First-principles data

As$_2$W (C2/m) by r2SCAN meta-GGA => r2SCAN superconducting gap anisotropy on the Fermi surface 69 %, ξ$_{clean}$ (r²SCAN) 220 nm, intrinsic London penetration depth calculated with r²SCAN 80 nm, λ⟨ω²⟩ (r2SCAN) 165 meV², ω$_{log}$ 14.6 meV
MoNZr (P4/nmm) by r2SCAN meta-GGA => r2SCAN superconducting gap anisotropy on the Fermi surface 75 %, ξ$_{clean}$ (r²SCAN) 329 nm, intrinsic London penetration depth calculated with r²SCAN 48 nm, λ⟨ω²⟩ (r2SCAN) 613 meV², r2SCAN logarithmically averaged phonon energy ħω_log 28.2 meV
Ge$_3$LaMo (P6$_3$/mmc) by r2SCAN meta-GGA => r2SCAN superconducting gap anisotropy on the Fermi surface 119 %, ξ$_{clean}$ (r²SCAN) 51 nm, intrinsic London penetration depth calculated with r²SCAN 106 nm, λ⟨ω²⟩ (r2SCAN) 123 meV², r2SCAN logarithmically averaged phonon energy ħω_log 4.8 meV
Er2Pd3Ga5 (Cmc21) by r2SCAN meta-GGA => r2SCAN superconducting gap anisotropy on the Fermi surface 36 %, ξ$_{clean}$ (r²SCAN) 441 nm, intrinsic London penetration depth calculated with r²SCAN 63 nm, λ⟨ω²⟩ (r2SCAN) 83 meV², r2SCAN logarithmically averaged phonon energy ħω_log 9.1 meV
BCV$_2$ (Cmcm) by r2SCAN meta-GGA => r2SCAN superconducting gap anisotropy on the Fermi surface 144 %, ξ$_{clean}$ (r²SCAN) 57 nm, intrinsic London penetration depth calculated with r²SCAN 59 nm, λ⟨ω²⟩ (r2SCAN) 1128 meV², r2SCAN logarithmically averaged phonon energy ħω_log 32.3 meV
Zr5O2N (C2/c) by r2SCAN meta-GGA => r2SCAN superconducting gap anisotropy on the Fermi surface 30 %, ξ$_{clean}$ (r²SCAN) 161 nm, intrinsic London penetration depth calculated with r²SCAN 124 nm, λ⟨ω²⟩ (r2SCAN) 451 meV², ω$_{log}$ 25.0 meV
Nb2SnC MAX phase (P63/mmc) by r2SCAN meta-GGA => r2SCAN superconducting gap anisotropy on the Fermi surface 55 %, ξ$_{clean}$ (r²SCAN) 566 nm, intrinsic London penetration depth calculated with r²SCAN 43 nm, λ⟨ω²⟩ (r2SCAN) 534 meV², r2SCAN logarithmically averaged phonon energy ħω_log 22.7 meV, depairing critical current density in the clean limit 9.46 MA/cm²
AuGaSm (Pnma) by r2SCAN meta-GGA => r2SCAN superconducting gap anisotropy on the Fermi surface 33 %, ξ$_{clean}$ (r²SCAN) 374 nm, intrinsic London penetration depth calculated with r²SCAN 67 nm, λ⟨ω²⟩ (r2SCAN) 68 meV², ω$_{log}$ 9.7 meV